Within r²SCAN-L, ordered Zr<sub>0.75</sub>Ti<sub>0.25</sub>Si in Pm is found to have a computed band gap E<sub>g</sub> of 0.00 eV. Within DFT-HSE06, MoCr<sub>7</sub> in I4/mmm (-1% biaxial strain in the (001) plane) is found to have a computed band gap E<sub>g</sub> of 0.00 eV.